At the rev-vdW-DF2//r2SCAN+rVV10 level, the reaction F* + SiMe3(NMe2) → NMe2* + SiMe3F (SiMe3(NMe2) = (dimethylamino)trimethylsilane) on HfO$_2$ (amorphous, 6.7 surface F per nm²) (1.19 nm² cell) (remark: not checked against measurements; one patch of a glass that a learned potential made; the slab has a lower form) shows an adsorbed-product state energy with respect to the isolated reactants of -0.29 eV, an overall reaction energy, separated reactants to separated products of 0.02 eV and a ΔE$_{des}$ (gaseous product) of 0.31 eV.

According to r2SCAN+rVV10//rev-vdW-DF2, Ru(CH$_3$)Cl(CO)$_3$* → RuCl(CO)$_3$* + CH$_3$* on Al-terminated RuAl(100) (remark: this method puts whole depositions too far uphill) has a Δ$_r$E for separately adsorbed species of -0.87 eV.